DFT results

L12 Pd$_{3}$Sn, titanium at the tin position, site fraction 1/8 by hybrid DFT (HSE06) -> calculated occupied-unoccupied gap 0.000 eV
Au4CuSn3 (P-6m2), neutral Cu-on-Sn antisite (site 2 of 2), 32-atom cell, from the pure elements by hybrid DFT (HSE06) (remark: doubtful: it includes the strain energy of another functional's geometry) -> energy of formation 0.7 eV
Y$_{2}$IrIn (P4/mmm, #123), neutral iridium vacancy, 32 atoms per supercell by r2SCAN+SOC -> density of states N(E) averaged over approximately E$_{F}$ ± 0.4 eV 0.504 states/eV per atom
θ-Al$_{2}$O$_{3}$ (C2/m, #12) by PBEsol0 -> calculated widest gap in the density of states around E$_{F}$ 7.245 eV, calculated occupied-unoccupied gap 7.245 eV; vs measured: band gap 7.4 eV (θ)
V8W (I4/mmm), (101) surface, 11.3 Å film by WC -> work function Φ 3.4 eV
Cu$_{2}$Al$_{2}$STe$_{3}$ (C2, #5), chlorine at the sulfur position, site fraction 1/4 by DFT (r2SCAN) -> lattice parameter a 13.19 Å, unit-cell edge length b 5.851 Å, c lattice constant 5.942 Å, mean distance between the dopant and its 4 nearest neighbours 2.740 Å, change in average atomic volume 2.527 %
Ti$_{8}$C$_{4}$N$_{3}$O (R$\bar{3}$m, #166), chlorine at the carbon position (site 1 of 2), site fraction 1/8 by AM05 (remark: doubtful: it includes the strain energy of another functional's geometry) -> substitution energy E$_{sub}$ 2.9 eV
Ta$_{2}$Ni$_{3}$Zn (P6$_{3}$/mmc, #194) by vdW-DF3-opt1 -> density of states N(E) averaged over approximately E$_{F}$ ± 0.4 eV 1.075 states/eV per atom
Au$_{4}$Cu$_{5}$Zn, (100) surface slab, ca. 13 Å thick, in the ordered crystal's own setting, outermost Au sites occupied by Pt by DFT-PBEsol -> work function Φ 5.0 eV
Sc$_{3}$RuPt$_{2}$ (P4/mmm, #123), neutral scandium vacancy (14-fold site), relative to the pure elements, supercell of 24 atoms by MS-B86bl (remark: doubtful: it includes the strain energy of another functional's geometry) -> energy of formation 3.9 eV
AgSn4Sb5 (I4/mmm) by rSCAN -> density of states N(E) averaged over approximately E$_{F}$ ± 0.4 eV 0.473 states/eV per atom
ScAgTe$_{2}$ (P$\bar{3}$m1, #164), (11$\bar{2}$0) surface plane, film 10.4 angstroms in thickness by r2SCAN+D3(BJ)-ATM -> ionization potential 5.3 eV
Li$_{3}$PTe$_{4}$ (Pmn2$_{1}$, #31) by DFT (r2SCAN) -> electron effective mass 0.61 mₑ
Pd$_{13}$Ni$_{2}$ (P$\bar{1}$, #2), (100) surface plane, film 9.3 angstroms in thickness by DFT-PBEsol -> surface formation energy 2.0 J m-2
MgYScPd$_{3}$ (I4/mmm, #139) by hybrid DFT (HSE06) -> calculated band gap E$_{g}$ 0.0 eV
SrNi$_{2}$F$_{6}$ (C2/m, #12) by r2SCAN+rVV10 -> magnetic moment per atom 0.4 Bohr magnetons per atom